{"compound": "tetragonal Ge₂NSc₂Ti₂", "space_group": "I4/mmm, tetragonal", "system": "(100) surface, 10.0 Å thick", "method": "HSE06 hybrid DFT", "vacuum work function [eV]": 3.68}
{"compound": "tetragonal Ag₄Cu", "space_group": "P4/nmm, tetragonal", "method": "r2SCAN meta-GGA", "atomic volume [A^3/atom]": 16.2}
{"compound": "tetragonal GeSi₂", "space_group": "I4₁/amd, tetragonal", "system": "(110) surface, H-terminated 5.5 Å slab", "method": "HSE06 hybrid DFT", "remark": "doubtful: the cells may differ in a second way, such as a distortion that only some of them made, so their differences needn't come from the stated change", "computed energy gap [eV]": 2.60}
{"compound": "rhombohedral AlN₈Sc₇", "space_group": "R-3m, rhombohedral", "method": "GGA-PBEsol", "ΔHf [eV atom⁻¹]": -1.95}
{"compound": "trigonal Al₃CuY₂", "space_group": "P3m1, trigonal", "method": "r²SCAN+D3(BJ)-ATM", "DOS within ~0.2 eV of EF [states/eV per atom]": 0.394}
{"compound": "MgRuNiGa", "space_group": "F-43m", "system": "neutral Ni-on-Ga antisite, 32-atom cell", "method": "r²SCAN+rVV10", "DOS within ~0.4 eV of EF [states/eV per atom]": 0.528}
{"compound": "tetragonal Al₂Os", "space_group": "I4/mmm, tetragonal", "system": "(001) surface, 8.3 Å thick", "method": "HSE06 hybrid DFT", "remark": "doubtful: it includes the strain energy of another functional's geometry", "surface energy per unit area [J/m^2]": 2.22}
{"compound": "rhombohedral Ge₄PdPt₂", "space_group": "R-3m, rhombohedral", "system": "(11-20) surface, 4.0 Å thick", "method": "r2SCAN meta-GGA", "computed energy gap [eV]": 0.00}
{"compound": "orthorhombic CaS₄Sr₃", "space_group": "Cmmm, orthorhombic", "method": "GAM", "computed energy gap [eV]": 2.75}
{"compound": "magnesium metasilicate post-perovskite", "space_group": "Cmcm, orthorhombic", "method": "PBEsol+D3(BJ)", "remark": "doubtful: it includes the strain energy of another functional's geometry", "ΔHf [eV atom⁻¹]": -2.86, "experiment": "MgSiO3 (I): formation enthalpy -1548.9 kJ/mol (298.15 K, HF solution calorimetry)"}
{"compound": "monoclinic Ag₂Ni₆Pb₁₁Sn", "space_group": "Pm, monoclinic", "method": "HSE06 hybrid DFT", "computed energy gap [eV]": 0.00}
{"compound": "rhombohedral Mg₂Se₂Te₃Zn₃", "space_group": "R3m, rhombohedral", "system": "(11-20) surface, 8.5 Å thick", "method": "HSE06 hybrid DFT", "computed energy gap [eV]": 2.73}
{"compound": "orthorhombic C₂SiTa₄", "space_group": "Cmcm, orthorhombic", "system": "neutral interstitial H (Hᵢ), vs. pure elements, 42 atoms/cell", "method": "r²SCAN+SOC", "defect formation energy [eV]": 0.46}
{"compound": "orthorhombic CoIn₂", "space_group": "Fddd, orthorhombic", "system": "(010) surface, 7.0 Å thick", "method": "HSEsol", "computed energy gap [eV]": 0.00}
{"compound": "tetragonal Hf₂MoPd", "space_group": "P4/mmm, tetragonal", "system": "(110) surface, 4.7 Å thick", "method": "HSE06 hybrid DFT", "remark": "doubtful: it includes the strain energy of another functional's geometry", "surface energy per unit area [J/m^2]": 2.12}
{"compound": "trigonal Al₃Pt₂", "space_group": "P-3m1, trigonal", "system": "Ru-on-Pt substitution (Ru_Pt), on 1 of 18 sublattice sites", "method": "r2SCAN meta-GGA", "DOS within ~0.4 eV of EF [states/eV per atom]": 0.208}